DFT results

At the HSE06-D3(BJ)//r2SCAN+rVV10 level, the reaction InMe3 → InMe2* + Me* (dissociative adsorption) on bare WO₃(001) in the monoclinic phase (1.08 nm² cell) (remark: r2SCAN+rVV10 missed its lab check on barriers; a higher saddle may lie on the way; a lower path may exist; the saddle covers only a later part of the step; the saddle covers only part of the step) shows an activation energy for the back reaction of -0.02 eV.